Simulation summary

According to PBEsol+DMFT, Ni5FeAs (space group #123) (at 2.5 GPa) has a largest screened d-shell local moment in the paramagnetic phase of 2.680 μ_B and a max. d-shell μ_inst of 2.853 μ_B.
According to SevenNet-l3i5 (machine-learned potential), Hf3GeO (space group Cmcm) (remark: without LO-TO splitting) has an ω_max(Γ) of 329 cm^-1.
At the r²SCAN level, GaSb (space group #205) (+1.6% biaxial strain in the (111) plane) shows a cell volume per atom of 27.1 Å^3/atom.
At the PBEsol level, Pb2HFBr2 (space group #115) (remark: doubtful: it relaxed to a cell whose proportions differ from the given one's by over 8%) shows a softest optical mode frequency at q = 0 (negative if unstable) of -44.15 cm^-1, an orientationally averaged electronic relative permittivity ε_r,∞ of 7.084 and a direction-averaged n(0) of 2.662.
At the HISS level, CuNi2NbTi (space group #40) shows a calculated VBM–CBM gap of 0.00 eV.
According to BEEF-vdW, SnGeSi4N8 (space group I-4) has a ΔH_f of -0.54 eV per atom.
At the r²SCAN level, Fe3Pd4Si (space group I4/mmm) (remark: not the ground state) shows a calculated density of 9.420 g/cm3, an average nearest-neighbor distance of 2.650 Å, an a-axis lattice constant of 3.858 Å, a length of lattice vector c of 14.71 Å and an average nearest-neighbor distance at the 12-coordinate Pd site of 2.687 Å.
According to PET-MAD-S 1.6 (machine-learned potential), NbRb2SeCl5 (space group #107) has a ΔH_f of -1.79 eV per atom.
According to MACE-MPA-0 (machine-learned potential), TiHfLi4Na4O8 (space group #2) has a ΔH_f of -2.38 eV per atom.
According to rigid-ion Morse (force field), Ca3GeO5 (space group #215) (-0.5% biaxial strain in the (001) plane) has a cell volume per atom of 14.8 Å^3/atom.
According to r²SCAN, LiZr4 (space group #12) has a ΔH_f of 0.13 eV per atom.
According to vdW-DF2, NiCo2FeMn (space group #42) (+2.4% biaxial strain in the (001) plane) has an electronic DOS in a window of about ±0.2 eV centered on the Fermi energy of 1.534 states/eV per atom, a spin polarization ratio near the Fermi energy of -19.71 % and a largest single-site spin moment (m_max) of 2.104 μ_B.
At the HSE06 level, Zn5S2SeTe2 (space group #8) shows a cell volume per atom of 23.9 Å^3/atom.
According to PBEsol, Cu4Y2As5 (space group #139) (+1.6% uniaxial strain along [110], other dimensions held) has an electronic DOS in a window of about ±0.4 eV centered on the Fermi energy of 0.306 states/eV per atom, a strain energy per atom of 2.310 meV per atom and a longitudinal stress in uniaxial tension (+) or compression (−) of 2.517 GPa.
At the r²SCAN level, ordered Ba0.5Sr0.5Pb2 (space group #10) shows an average nearest-neighbor distance at the 3-coordinate Pb site of 3.094 Å.
At the PBE0 level, HgCd2BeMg2S6 (space group #6) shows a calculated minimum direct band gap of 3.384 eV.
According to MS0, YAu2Sn2 (space group P4/nmm) (remark: doubtful: it includes the strain energy of another functional's geometry) has a ΔH_f of -0.64 eV per atom.
According to PET-OMat-S (machine-learned potential), Fe3Cd2Ge (space group #166) has an elastic modulus C44 of 41.47 GPa, a Poisson's ratio ν_H in the Hill approximation of 0.308, a polycrystalline longitudinal elastic wave velocity v_l of 4.247 km/s, an aggregate shear-wave velocity V_S of 2.238 km/s and a Debye temperature from elastic constants of 300.5 K.
At the LDA level, TaCoSi (space group Pnma) shows an electronic DOS in a window of about ±0.4 eV centered on the Fermi energy of 0.452 states/eV per atom.
At the r²SCAN level, NbTa5Mo6 (space group Immm) (+3.6% shear strain between [001] and [010]) shows an average nearest-neighbor distance of 2.737 Å, a shortest Mo–X distance (X in the first shell) of 2.735 Å and a first-shell Mo bond distance (max.) of 2.842 Å.
According to HSE06, BiAg8Ca2Sb (space group #115) (+2.25% shear strain between [100] and [001]) has a calculated VBM–CBM gap of 0.00 eV.
At the r²SCAN level, Ga2CoTa (space group #63) shows a bulk modulus B of 188 GPa.
According to r²SCAN+D3(BJ), CTe2 (space group Cmce) (at 6 GPa) has an a-axis lattice constant of 5.698 Å, a length of lattice vector b of 5.651 Å, a length of lattice vector c of 8.586 Å, a calculated density of 6.420 g/cm3, an average nearest-neighbor distance of 1.929 Å and a shortest C–X distance (X in the first shell) of 1.929 Å.
According to PBEsol, Mn2VZrHf2Si4 (space group #8) (+2.4% uniaxial strain along [010], other dimensions held) (remark: doubtful: the average over energy may be far from the value at the Fermi level itself, and can even change the other way) has an electronic DOS in a window of about ±0.2 eV centered on the Fermi energy of 0.743 states/eV per atom.